Compound  System  Functional  Remark  Result
low-density amorphous InGaZnO₄ (5.24 g/cm³) with one O atom replaced by F  O site, d(Zn–O) = 1.86, 1.89 Å and d(In–O) = 2.05 Å in the defect-free cell  r2SCAN meta-GGA  a learned potential made the glass; not checked against measurements; one site in one model  O vacancy filling energy relative to ½F₂ (q = 0 empty, q = +1 filled, EF at the CBM, negative if exothermic) -4.41 eV; O vacancy filling energy relative to ½F₂ (q = +2 empty, q = +1 filled, EF at the CBM, negative if exothermic) -4.41 eV
amorphous indium zinc oxide (1:2 In:Zn) with one O replaced by F  oxygen position formerly bound to one zinc (1.99 Å) and three indium atoms (2.17, 2.19, 2.35 Å)  HSE06 hybrid DFT  a learned potential made the glass; not checked against measurements; one site in one model  O vacancy filling energy relative to ½F₂ (q = 0 empty, q = +1 filled, EF at the CBM, negative if exothermic) -5.36 eV; O vacancy filling energy relative to ½F₂ (q = +2 empty, q = +1 filled, EF at the CBM, negative if exothermic) -4.34 eV
substitutional fluorine impurity (F_O) in amorphous In-Ga-Zn-O of composition In:Ga:Zn = 3:1:1  O site originally coordinated by Zn (1.91 Å) and two In (2.02 and 2.03 Å)  HISS  a learned potential made the glass; not checked against measurements; one site in one model  O vacancy filling energy relative to ½F₂ (q = 0 empty, q = +1 filled, EF at the CBM, negative if exothermic) -3.95 eV
F on O's site in amorphous In-Ga-Zn oxide (In:Ga:Zn = 2:1:3)  mean over sites  r2SCAN meta-GGA  a learned potential made the glass; not checked against measurements; the sites that gave a value needn't be typical  O vacancy filling energy relative to ½F₂ (q = +2 empty, q = +1 filled, EF at the CBM, negative if exothermic) -4.33 eV
amorphous In₂O₃ with one O atom replaced by F  in place of an O atom that was bonded to four In atoms at 2.09, 2.14, 2.21 and 2.27 Å  HSE06 (relaxed in HSE06)  a learned potential made the glass; not checked against measurements; one site in one model  O vacancy filling energy relative to ½F₂ (q = 0 empty, q = +1 filled, EF at the CBM, negative if exothermic) -4.73 eV; O vacancy filling energy relative to ½F₂ (q = +2 empty, q = +1 filled, EF at the CBM, negative if exothermic) -4.20 eV
amorphous indium zinc oxide (2:1 In:Zn) with one O replaced by N  oxygen position formerly bound to one zinc (1.98 Å) and three indium atoms (2.12, 2.12, 2.59 Å)  HISS  a learned potential made the glass; not checked against measurements, and a related check on crystals missed; one site in one model  O vacancy filling energy relative to ½N₂ (q = 0 empty, q = -1 filled, EF at the CBM, negative if exothermic) -0.70 eV; O vacancy filling energy relative to ½N₂ (q = +2 empty, q = -1 filled, EF at the CBM, negative if exothermic) 0.34 eV
N on O's site in amorphous In-Ga-Zn oxide (In:Ga:Zn = 2:1:1)  at an O site originally bonded to Ga at 1.84 Å, Zn at 1.86 Å, In at 2.14 Å  HISS  a learned potential made the glass; not checked against measurements, and a related check on crystals missed; one site in one model  O vacancy filling energy relative to ½N₂ (q = 0 empty, q = -1 filled, EF at the CBM, negative if exothermic) -0.07 eV; O vacancy filling energy relative to ½N₂ (q = +2 empty, q = -1 filled, EF at the CBM, negative if exothermic) -0.48 eV
substitutional chlorine impurity (Cl_O) in amorphous In-Ga-Zn-O of composition In:Ga:Zn = 4:1:1  oxygen position formerly bound to one zinc (1.96 Å) and three indium atoms (2.09, 2.14, 2.20 Å)  HSE06 hybrid DFT  a learned potential made the glass; not checked against measurements; one site in one model; includes a lasting rearrangement of the glass  O vacancy filling energy relative to ½Cl₂ (q = 0 empty, q = +1 filled, EF at the CBM, negative if exothermic) -1.81 eV; O vacancy filling energy relative to ½Cl₂ (q = +2 empty, q = +1 filled, EF at the CBM, negative if exothermic) -1.16 eV
F on O's site in amorphous In-Ga-Zn oxide (In:Ga:Zn = 2:1:2)  mean over sites  HSE06 hybrid DFT  a learned potential made the glass; not checked against measurements; the sites that gave a value needn't be typical  O vacancy filling energy relative to ½F₂ (q = 0 empty, q = +1 filled, EF at the CBM, negative if exothermic) -4.46 eV
amorphous gallium zinc oxide (5:1 Ga:Zn) with one O replaced by Cl  at the position of a host O atom formerly bound to Ga (1.84 Å), Ga (1.92 Å) and Ga (1.96 Å)  HISS  a learned potential made the glass; not checked against measurements; one site in one model  O vacancy filling energy relative to ½Cl₂ (q = 0 empty, q = +1 filled, EF at the CBM, negative if exothermic) -1.25 eV; O vacancy filling energy relative to ½Cl₂ (q = +2 empty, q = +1 filled, EF at the CBM, negative if exothermic) -2.23 eV
N on O's site in amorphous In-Ga-Zn oxide (In:Ga:Zn = 10:1:1)  at an O site originally bonded to In at 2.11 Å, In at 2.18 Å, In at 2.20 Å, In at 2.44 Å  r2SCAN meta-GGA  a learned potential made the glass; not checked against measurements, and a related check on crystals missed; one site in one model  O vacancy filling energy relative to ½N₂ (q = 0 empty, q = -1 filled, EF at the CBM, negative if exothermic) 1.06 eV; O vacancy filling energy relative to ½N₂ (q = +2 empty, q = -1 filled, EF at the CBM, negative if exothermic) 1.97 eV
amorphous indium gallium oxide (1:5 In:Ga) with one O replaced by N  O site, d(O–Ga) = 1.91, 2.06, 2.07 Å and d(O–In) = 2.33 Å in the defect-free cell  r2SCAN meta-GGA  a learned potential made the glass; not checked against measurements, and a related check on crystals missed; one site in one model  O vacancy filling energy relative to ½N₂ (q = 0 empty, q = -1 filled, EF at the CBM, negative if exothermic) -0.67 eV; O vacancy filling energy relative to ½N₂ (q = +2 empty, q = -1 filled, EF at the CBM, negative if exothermic) -0.53 eV
N on O's site in amorphous In-Zn oxide (In:Zn = 5:1)  at an O site originally bonded to Zn at 2.04 Å, In at 2.27 Å, In at 2.32 Å, In at 2.43 Å, In at 2.53 Å  HSE06 hybrid DFT  a learned potential made the glass; not checked against measurements, and a related check on crystals missed; one site in one model  O vacancy filling energy relative to ½N₂ (q = +2 empty, q = -1 filled, EF at the CBM, negative if exothermic) 1.76 eV
substitutional nitrogen impurity (N_O) in amorphous In-Ga-Zn-O of composition In:Ga:Zn = 1:3:2  O site originally coordinated by Ga (1.85 Å) and two In (2.09 and 2.09 Å)  HISS  a learned potential made the glass; not checked against measurements, and a related check on crystals missed; one site in one model  O vacancy filling energy relative to ½N₂ (q = 0 empty, q = -1 filled, EF at the CBM, negative if exothermic) -0.02 eV; O vacancy filling energy relative to ½N₂ (q = +2 empty, q = -1 filled, EF at the CBM, negative if exothermic) -0.76 eV
substitutional fluorine impurity (F_O) in amorphous In-Ga-Zn-O of composition In:Ga:Zn = 3:2:1  at an O site with original Ga–O bonds of 1.98 and 2.11 Å and In–O bonds of 2.12 and 2.19 Å  HISS  a learned potential made the glass; not checked against measurements; one site in one model  O vacancy filling energy relative to ½F₂ (q = 0 empty, q = +1 filled, EF at the CBM, negative if exothermic) -4.36 eV; O vacancy filling energy relative to ½F₂ (q = +2 empty, q = +1 filled, EF at the CBM, negative if exothermic) -4.98 eV
amorphous indium gallium oxide (1:1 In:Ga) with one O replaced by F  at an O site with original Ga–O bonds of 1.82 and 2.01 Å and In–O bonds of 2.16 and 2.20 Å  HSE06 (relaxed in HSE06)  a learned potential made the glass; not checked against measurements; one site in one model  O vacancy filling energy relative to ½F₂ (q = 0 empty, q = +1 filled, EF at the CBM, negative if exothermic) -4.09 eV; O vacancy filling energy relative to ½F₂ (q = +2 empty, q = +1 filled, EF at the CBM, negative if exothermic) -3.60 eV
N on O's site in amorphous In-Ga-Zn oxide (In:Ga:Zn = 1:2:1)  at an O site originally bonded to Ga at 1.82 Å, Ga at 1.90 Å, In at 2.20 Å  HSE06 (relaxed in HSE06)  a learned potential made the glass; not checked against measurements, and a related check on crystals missed; one site in one model  O vacancy filling energy relative to ½N₂ (q = 0 empty, q = -1 filled, EF at the CBM, negative if exothermic) 0.03 eV; O vacancy filling energy relative to ½N₂ (q = +2 empty, q = -1 filled, EF at the CBM, negative if exothermic) -0.03 eV
substitutional chlorine impurity (Cl_O) in amorphous In-Ga-Zn-O of composition In:Ga:Zn = 5:1:3  O site originally coordinated by Zn (1.99 Å) and two In (2.05 and 2.09 Å)  HISS  a learned potential made the glass; not checked against measurements; one site in one model  O vacancy filling energy relative to ½Cl₂ (q = 0 empty, q = +1 filled, EF at the CBM, negative if exothermic) -1.81 eV; O vacancy filling energy relative to ½Cl₂ (q = +2 empty, q = +1 filled, EF at the CBM, negative if exothermic) -2.65 eV
amorphous Ga₂O₃ with one O atom replaced by N  at the position of a host O atom formerly bound to Ga (1.82 Å), Ga (1.91 Å) and Ga (1.95 Å)  HSE06 hybrid DFT  a learned potential made the glass; not checked against measurements, and a related check on crystals missed; one site in one model  O vacancy filling energy relative to ½N₂ (q = 0 empty, q = -1 filled, EF at the CBM, negative if exothermic) -0.19 eV; O vacancy filling energy relative to ½N₂ (q = +2 empty, q = -1 filled, EF at the CBM, negative if exothermic) -1.16 eV
F on O's site in amorphous In-Ga-Zn oxide (In:Ga:Zn = 1:1:2)  at an O site originally bonded to In at 2.04 Å, Zn at 2.07 Å, Zn at 2.10 Å, In at 2.17 Å  HSE06 (relaxed in HSE06)  a learned potential made the glass; not checked against measurements; one site in one model  O vacancy filling energy relative to ½F₂ (q = 0 empty, q = +1 filled, EF at the CBM, negative if exothermic) -3.48 eV; O vacancy filling energy relative to ½F₂ (q = +2 empty, q = +1 filled, EF at the CBM, negative if exothermic) -4.87 eV